First-principles data

Crystal	Space group	Functional	Remark	Magnetization M [μ_B/atom]
ordered In0.2Ga0.8N	P3m1	r2SCAN	-	0.00
Rb4Co2W2N7	P-1	r2SCAN	-	0.07
RbHf2ZrNbN5	R3m	r2SCAN	-	0.00
Rh3In6Te	Fmm2	r2SCAN	-	0.00
Zr4O2N3	P6_3/mmc	r2SCAN	-	0.00
Zr4W3Re5	Pm	r2SCAN	-	0.00
CsTi3GaSb4	P6/mmm	r2SCAN+rVV10	the magnetic order is undecided	0.22
Y2SiO4Se	Pbcm	HSE06	-	0.00
MgAg6In	P4/mmm	r2SCAN	-	0.00
Y5Ni2Br2	I4/mcm	r2SCAN	-	0.00
NdB6	Pm-3m	PBEsol	4f moments left out	0.00
GePBr	Pnnm	r2SCAN	-	0.00
BiVO4	P213	r2SCAN	-	0.00
KCaSbO4	Pbcn	r2SCAN	-	0.00
Bi2Sc3SbO12	Cmmm	r2SCAN+rVV10	-	0.00
Ni7FeO8	I4/mmm	r2SCAN+U	-	0.12
Y3NiAl3Si2	P-62m	r2SCAN	-	0.00
RuPt4	P4/nmm	r2SCAN	-	0.00
NaLiLa4Co2O12	R-3	r2SCAN	-	0.20
V2O5·H2O	P1	r2SCAN+D4	-	0.00
Li7AlNb2O10	P2/c	r2SCAN	-	0.00
LuInF6	P2_1/m	r2SCAN	-	0.00
Rb2La2Ti3O10	I4/mmm	r2SCAN+U+rVV10	-	0.00
double perovskite LiBa2ReO6	-	r2SCAN	-	0.00
CsY36N36	P4/mmm	r2SCAN+rVV10	-	0.00
La4Zn3W3O18	C2	HSE06	-	0.00
Co5Al3Ge2	R-3m	r2SCAN	-	0.30
Li4Ca3Si2N6	C2/m	r2SCAN	-	0.00
Zn8PtTe7	F-43m	r2SCAN	-	0.00
Ca7Ag24BeF48	Cm	r2SCAN	the magnetic order is undecided	0.10
Sc6S7	R-3	r2SCAN+rVV10	-	0.00
ScZr7C8	Fm-3m	r2SCAN	-	0.00